DFT results

Fe13Ti7O30 (P1) was studied in DFT (r2SCAN), where its shear modulus equals 67 GPa and its Young's modulus equals 181 GPa. Within r²SCAN+rVV10, BaSrSiO4 (P2_1/m) is found to have a shear modulus of 23 GPa and a Young's modulus of 61 GPa. potassium tetrahydridozincate (K2ZnH4) (Pnma) was studied in DFT (r2SCAN), where its shear modulus equals 13 GPa and its Young's modulus equals 32 GPa. Cr5SiB2 (I4/mcm) was studied in DFT (r2SCAN), where its shear modulus equals 160.5 GPa and its Young's modulus equals 363 GPa. Within r²SCAN+U, SrV3O7 (Pmmn) is found to have a shear modulus of 23 GPa and a Young's modulus of 61 GPa. Within r²SCAN+rVV10, La2ZnSb4 (P-4m2) is found to have a shear modulus of 30 GPa and a Young's modulus of 77 GPa. Fe3GaSi2 (P6/mmm) was studied in DFT (r2SCAN), where its shear modulus equals 97 GPa and its Young's modulus equals 240 GPa. FePd10B3 (Fm-3m) was studied in DFT (r2SCAN), where its shear modulus equals 47 GPa and its Young's modulus equals 130 GPa. Within r²SCAN+rVV10, Na2CdCl4 (Pbam) is found to have a shear modulus of 13 GPa and a Young's modulus of 35 GPa. Hf5AuSn3 (P6_3/mcm) (spin polarization neglected) was studied in DFT (r2SCAN), where its shear modulus equals 62.9 GPa and its Young's modulus equals 162 GPa. CAsON2S2F5 (P2_1/c) was studied in DFT (r2SCAN), where its shear modulus equals 4 GPa and its Young's modulus equals 11 GPa. MgCoGa (Imma) was studied in DFT (PBEsol), where its shear modulus equals 67 GPa and its Young's modulus equals 168 GPa. LaBi3Ni4O12 (P1) was studied in DFT (r2SCAN), where its shear modulus equals 73 GPa and its Young's modulus equals 190 GPa. Within DFT (r2SCAN), BaPt5Ge2 (Immm) is found to have a shear modulus of 57 GPa and a Young's modulus of 150 GPa. Pr2Ni3Ge5 (Ibam) was studied in DFT (r2SCAN), where its shear modulus equals 62 GPa and its Young's modulus equals 157 GPa. Within DFT (r2SCAN), Ti3Se (I-4) is found to have a shear modulus of 63 GPa and a Young's modulus of 164 GPa. CoIn2 (Fddd) was studied in DFT (PBEsol), where its shear modulus equals 35 GPa and its Young's modulus equals 94 GPa. Mn3Co2 (P4132) was studied in DFT (r2SCAN), where its shear modulus equals 57 GPa and its Young's modulus equals 146 GPa. Within DFT (r2SCAN), anti-Ruddlesden–Popper Ba4As2O (I4/mmm) is found to have a shear modulus of 24 GPa and a Young's modulus of 60 GPa. Within DFT (r2SCAN), Li2CaSiS4 (I-42m) is found to have a shear modulus of 25 GPa and a Young's modulus of 64 GPa. Li2SiO3 (Cmc21) was studied in DFT (r2SCAN), where its shear modulus equals 55 GPa and its Young's modulus equals 135 GPa. PbSiTe3 (P-31m) was studied in r²SCAN+rVV10, where its shear modulus equals 5 GPa and its Young's modulus equals 14 GPa. Within DFT (r2SCAN), Y4Al2O (I4/mmm) is found to have a shear modulus of 41 GPa and a Young's modulus of 104 GPa. Within r²SCAN+rVV10, Bi8S3 (R-3m) is found to have a shear modulus of 19 GPa and a Young's modulus of 49 GPa.